Calculated properties

compound, symmetry, system, theory, remark, result
Si3≡Si• dangling bond near the Al2O3/Si(001) interface, -, "0.5 Å into the Si from interface 2, the lower (001) face of Si against Al2O3, total charge 0, reaction: Si-H + H′2 → Si-H′ + HH′", r2SCAN, one path at one site in one model; the same calculation in HSE06 missed its lab check, forward reaction barrier 2.57 eV; ETS − EFS 2.47 eV; energy of reaction (final minus initial state) 0.10 eV
monoclinic gallium sesquioxide, -, "Ga–Ca defect pair (Ga_i–Ca_Ga), defect charge +1, S = 1/2, Ga position (6 × O, d_avg = 2.00 Å), ~C1 point symmetry", r2SCAN on HSE06 geometries, this charge is never the stable one, net spin magnetization summed over all Ca sites 0.00 electrons; net spin magnetization summed over all Ga sites 0.49 electrons; net spin magnetization summed over all O sites 0.51 electrons
process HF + Ta(O)(OH)2(NHTa(O)(OH)2) → Ta(O)(OH)2(NH2) + Ta(O)F(OH)2 in the aqueous phase, -, "undissociated species, c = 1 mol/L, pure H2O as implicit solvent only", DLPNO-CCSD(T)/CBS//B3LYP-D4 plus ωB97M-V/SMD solvation, checked against only a few measurements; the continuum hydrates HF too weakly, Gibbs free energy of reaction at 25 °C -72.9 kJ/mol
near-interfacial C DB (three back bonds to Si) with added H in model 4 of a stack of SiO2 on {0001}-oriented 4H-SiC, -, "4H-SiC(000-1) C-face/SiO2, interface no. 2, 0.9 Å on the semiconductor side", HSE06, one site in one model; a lower structure may be missing; this method missed its lab check, "energy to release H into an interstitial site 7.2 Å into 4H-SiC, Fermi level at the 4H-SiC valence-band maximum 2.76 eV; H trapping energy relative to the H interstitial 7.2 Å into 4H-SiC (positive = bound), EF at the gap center of 4H-SiC 4.33 eV; H trapping energy relative to the H interstitial 7.2 Å into 4H-SiC (positive = bound), EF = EC of 4H-SiC 1.73 eV"
α-quartz silicon(IV) oxide, -, "Cu–Zr defect pair (Cu_i–Zr_Si), charge 0, spin 1/2, about C1 symmetry, nucleus: O with 2 Si at 1.63 to 1.64 Å and 1 Cu at 2.19 Å, 2.19 Å from the atom with the most spin", HSE06, this charge is never the stable one, ¹⁷O A-tensor eigenvalue of smallest magnitude -22.9 MHz; intermediate-magnitude principal value of the ¹⁷O hyperfine tensor -23.1 MHz; principal component of A(¹⁷O) with the largest absolute value -28.9 MHz; A_iso^core(¹⁷O) 0.95 MHz
"amorphous multicomponent oxide with In, Ga and Zn cations in a mole ratio of 2:1:3", -, "In atom (bonded to 4 O and 1 H; to 5 O without the defect; 1.91 Å from the defect) at an O vacancy holding one H (charge +1; as H on metal; the missing O was bonded to 1 In and 2 Zn; nearest metals Zn at 1.8 Å, In at 2.0 Å, Zn at 2.6 Å, Zn at 3.4 Å and Zn at 3.4 Å)", HSE06 on r2SCAN geometries, "such values missed their lab check, which had only other elements; a learned potential made the glass", indium-115 quadrupolar coupling C_Q -332 MHz
amorphous In-Zn oxide (In:Zn = 2:1), -, "In atom (bonded to 5 O; to 6 O without the defect; 3.01 Å from the defect) at interstitial H (charge -1; as H on metal; nearest metals In at 1.8 Å, In at 1.9 Å, In at 3.0 Å, In at 3.4 Å and Zn at 3.7 Å)", LAK on r2SCAN geometries, "such values missed their lab check, which had only other elements; a learned potential made the glass; usually not the lowest form at this charge; includes a lasting rearrangement of the glass; the sign means little, as η is near 1", indium-115 quadrupolar coupling C_Q -179 MHz
"Si(100)-(2×1), with one H on each dimer atom, then modified (added HF: 1.7 per nm²)", -, "recoil ejection of H from the surface, kick along the outward normal to the H atom, which has 1 H-Si bond to the surface and is outermost, 1.18 nm² cell at 0 K, one trajectory after a recoil of 3.699 eV", r2SCAN molecular dynamics, -, force pulling the H atom back toward the surface at 2.14 fs 2.96 eV/Å; force pulling the H atom back toward the surface at 4.97 fs 2.39 eV/Å; force pulling the H atom back toward the surface at 9.26 fs 0.77 eV/Å; force pulling the H atom back toward the surface at 15.42 fs 0.32 eV/Å
gas-phase oxidative addition Mo(EtCp)2 + H2O → MoH(EtCp)2(OH), -, -, ωB97M-V//ωB97X-D3(BJ), this method missed its lab check on activation energies, 298 K activation enthalpy for the triplet channel measured from the separated-reactant asymptote 145.4 kJ/mol
bare SnO2 rutile (110) surface, -, "C atom (in C3H9Si; bonded to 3 H and Si; C-Si 1.88 Å) of reacted SiMe3Cl (split into C3H9Si (on O) and Cl (on Sn)), coverage = 0.78/nm2", r2SCAN ΔSCF on r2SCAN+rVV10 geometries, not checked against measurements; other products may be lower, C 1s XPS chemical shift vs. C bonded to 3 H and one Si in gas-phase TMCS -0.03 eV; ΔBE_initial(C 1s) vs. C bonded to 3 H and Si in gas-phase SiMe3Cl 1.21 eV; final-state (screening) part of the C 1s shift relative to C bonded to 3 H and Si in gaseous SiMe3Cl -1.24 eV
ordered Hf0.5Zr0.5O2, "Pc, no. 7", "Y–Ta defect pair (Y_Zr–Ta_Hf), polar orthorhombic phase, Hf and Zr in alternate (001) planes, charge +1, spin 1/2, about C1 symmetry, nucleus: O with 2 Hf at 2.09 to 2.13 Å, 1 Zr at 2.20 Å and 1 Y at 3.02 Å, 2.7 Å from the atom with the most spin", DD-PBE0 on HSE06 geometries, "a lower, rearranged state exists", ¹⁷O Fermi contact term -7.75 MHz; anisotropic part b of the ¹⁷O hyperfine interaction (A∥ = a_iso + 2b) -9.11 MHz; nuclear quadrupole coupling constant of ¹⁷O 0.85 MHz; Voronoi spin population of the atom 0.052 electrons
reactant complex of the gas-phase reaction MoO2(acac)2 + SiH3NHSiH3 → MoO2(N(SiH3)2)(acac) + Hacac, -, "singlet; second reactant: a molecular model of an imide bridge; surface modeled: silicon nitride; Hacac: acetylacetone (enol), acac: acetylacetonate", ωB97X-D3(BJ), -, entropy relative to the separated reactants at 298 K and 1 bar -164.0 J/(mol K); Hirshfeld fragment charge (first reactant) 0.10 e
monoclinic hafnium(IV) oxide, "P2_1/c, no. 14", "S–Nb defect pair (S_O–Nb_Hf), lowest formation energy configuration for each q", r2SCAN, the supercell may bias an open shell's anisotropy; not checked against measurements, "dΔE_f/dε for (001) in-plane biaxial strain (positive in tension), q = -1, εF = 0 at the VBM -302 meV/%; dE^f/dε under [100] uniaxial tension, charge state -1, EF = EV -68 meV/%"
amorphous gallium zinc oxide with an atomic Ga:Zn ratio of 1:1, -, "O atom (of a hydroxyl; neighbours Ga at 1.93 Å (which has 5 O), Zn at 2.02 Å (5 O), Zn at 2.14 Å (4 O); H at 0.983 Å; 0.98 Å from the defect) at interstitial H (charge +1; as a hydroxyl; nearest metals Zn at 2.3 Å, Ga at 2.6 Å, Ga at 2.6 Å, Zn at 2.6 Å and Zn at 2.7 Å)", r2SCAN, "not checked against measurements; a learned potential made the glass; without the cell's charged background, about 0.2 eV higher per unit of positive charge; with the core hole its sign may differ", initial-state O 1s core-level shift (CLS) from the mean O binding energy in the defect-free film 0.63 eV; initial-state ΔBE(O 1s) vs. the same atom without the defect 1.08 eV
TiSi (titanium monosilicide), "Pnma, no. 62", "vacancy-mediated migration of Ta, Ti-site substitution plus Ti vacancy, b < c < a cell convention, element-rich limits at the elemental phases or spontaneous vacancy onset, ignoring other compounds", PBEsol on r2SCAN geometries, the same calculation in r2SCAN missed its lab check; diffusion in real samples may be far faster, "Ea for diffusion, equilibrium cv, Ti-rich 7.34 eV; Ea for diffusion, equilibrium cv, Si-rich 5.63 eV"
amorphous Ga-Zn oxide (Ga:Zn = 2:1), -, "O atom (bonded to 2 Ga and 1 Zn; 3.64 Å from the defect) at an O vacancy holding one H (charge +1; as H on metal; the missing O was bonded to 2 Ga and 1 Zn; nearest metals Ga at 1.7 Å, Zn at 2.0 Å, Ga at 2.5 Å, Zn at 2.9 Å and Ga at 3.1 Å)", r2SCAN, such values missed their lab check; a learned potential made the glass; includes a lasting rearrangement of the glass, ¹⁷O C_Q 6.04 MHz; quadrupolar asymmetry 0.41